Calculated properties

- F1 Si3 Sr5 (I4/mcm): r2SCAN ΔH$_f$ -1.11 eV per atom
- Bi2 Ru1 Y3 Zr3 (P$\bar{6}$2m): r2SCAN+rVV10 ΔH$_f$ -0.58 eV per atom
- Br9 Cu2 Sn1 Tl3 (P$\bar{3}$m1): r2SCAN+rVV10 ΔH$_f$ -0.72 eV per atom
- NbNi2Pt2 (C2/c): r2SCAN ΔH$_f$ -0.41 eV per atom
- Sr2LuSbO6 (C2/m): r2SCAN ΔH$_f$ -2.95 eV per atom
- Mg6Ag5Sn (Immm): r2SCAN ΔH$_f$ -0.18 eV per atom
- La4PtGa (P21/m): r2SCAN ΔH$_f$ -0.64 eV per atom
- Ir1 Ru1 Sc1 Si2 (I$\bar{4}$m2): r2SCAN ΔH$_f$ -0.99 eV per atom
- ZrNiAl-type GdPdAl: r2SCAN ΔH$_f$ -0.85 eV per atom
- Ni4 Zn9 (I$\bar{4}$3m): r2SCAN ΔH$_f$ -0.15 eV per atom
- C5H5BBrNO2 (P21/c): r2SCAN+rVV10 ΔH$_f$ -0.47 eV per atom
- In1 Ir3 Na4 S8 (R$\bar{3}$m): r2SCAN ΔH$_f$ -0.90 eV per atom
- B4 Ca2 Co1 Ir2 Rh2 (Fmmm): r2SCAN ΔH$_f$ -0.59 eV per atom
- Ag1 C1 Y3 (Pm$\bar{3}$m): r2SCAN ΔH$_f$ -0.30 eV per atom
- Ni4 O9 Pt2 (P$\bar{3}$c1): r2SCAN+U ΔH$_f$ -0.92 eV per atom
- Ge2 Pd5 Y2 (P4/mmm): r2SCAN ΔH$_f$ -0.87 eV per atom